DFT results

Crystal & Case & Method & Remark & Lowest removal energy found among the sites, with any ligands supplied by the surface [eV] \\
\hline
Ge(100) slab with HCl uptake of 6.3 molecules per square nanometre, built from the bare p(2×2) surface with buckled dimers & removal of one surface atom as GeCl4(g), periodic surface cell, 1.28 nm² in area & rev-vdW-DF2//r2SCAN+rVV10 & not checked against measurements; a rebuilt layer, which a real surface needn't reach; an upper bound & 3.28 \\
S-adsorbed Si(100) (θ = 13.5 S/nm², clean starting surface: p(2×2), buckled dimers) & removal of one surface atom as SiS(g), periodic surface cell, 1.18 nm² in area & r2SCAN+rVV10 & not checked against measurements; a rebuilt layer, which a real surface needn't reach; an upper bound & 5.04 \\